- reduced-density amorphous InGaZnO4 (ρ = 5.53 g cm⁻³), Zn atom (bonded to 4 O; 3.63 Å from the defect) at an O vacancy (charge 0; the missing O was bonded to 3 In and 1 Ga; nearest metals In at 2.2 Å, Ga at 2.2 Å, In at 2.4 Å, In at 2.8 Å and In at 3.0 Å): HSE06 on r2SCAN geometries (remark: such values missed their lab check; a learned potential made the glass) C_Q(⁶⁷Zn) 27.0 MHz